First-principles data

α-cristobalite SiO<sub>2</sub>(101) at a single-silanol coverage of 4.9 groups/nm², etch step (*O)3Si(SH) + HCl(g) → (*O)3SiCl + H2S(g) (HCl replacing SH), periodic slab with a lateral area of 1.63 nm²; HSE06-D3(BJ)//r2SCAN+rVV10 with a CCSD(T) cluster correction (remark: r2SCAN+rVV10 missed its lab check on barriers; a higher saddle may lie on the way; a lower path may exist; the saddle covers only a later part of the step; the saddle covers only part of the step); reverse barrier from the adsorbed products: 1.77 eV
Si(110), with one H on each top Si atom, etch step (*Si)SiF3 + HF(g) + HF(g) → *SiH + HF(g) + SiF4(g) (HF breaking the last Si-Si back bond, with a second HF as the proton's relay; once the site has reacted with 2 HF), 1.25 nm² cell; r2SCAN+rVV10 (remark: this method missed its lab check on barriers; may include the relief of strain in an etched pit); E<sub>a</sub>,rev (from an intermediate): 4.29 eV